## reaction of MoF5(g) with 5/3 (CH3)2NNH2(g) to form Mo(s), 5/3 CH3NCH2(g), 5/6 N2(g) and 5 HF(g)
r2SCAN+rVV10//rev-vdW-DF2 results
remark: this method missed its lab check, putting depositions too far uphill
ΔE_el for the reaction: 2.07 eV
ΔG at 200 °C with each gas at 1 bar: -1.45 eV
ΔG at 300 °C with each gas at 1 bar: -2.11 eV
ΔG at 400 °C with each gas at 1 bar: -2.77 eV

## reaction Ru(C6H6)(chd)(g) + 31 O3(g) → Ru(s) + 12 CO2(g) + 31 O2(g) + 7 H2O(g), chd: 1,3-cyclohexadiene
rev-vdW-DF2 results
remark: this method missed its lab check, putting depositions too far uphill
ΔE_el for the reaction: -105.84 eV
ΔG at 200 °C with each gas at 1 bar: -117.83 eV
ΔG at 300 °C with each gas at 1 bar: -120.45 eV
ΔG at 400 °C with each gas at 1 bar: -123.00 eV